DFT results

r²SCAN+D3(BJ) gives a neutral La vacancy in LaSbTe in P4/nmm (24-atom cell, from the pure elements) (remark: doubtful: it includes the strain energy of another functional's geometry) a defect formation energy of 6.88 eV.